First-principles data

crystal & symmetry & system & theory & shortest C–Te bond length, q = +1 [Å] & displacement of C from the lattice site in charge state +1 [Å] & shortest C–Te bond length, q = 0 [Å] & displacement of C from the lattice site in charge state 0 [Å] & shortest C–Te bond length, q = -1 [Å] & displacement of C from the lattice site in charge state -1 [Å] \\
\hline
rhombohedral antimony telluride & R$\bar{3}$m & substitutional C impurity at the Sb site (C$_{\mathrm{Sb}}$) & DD-RSH-CAM & 2.07 & 1.39 & 2.09 & 1.41 & 2.09 & 1.51 \\